Calculated properties

Formula	Space group	Functional	Electron effective mass [m_e]
Li2NbBiO6 (lithium niobium bismuth oxide)	R3	PBE	0.66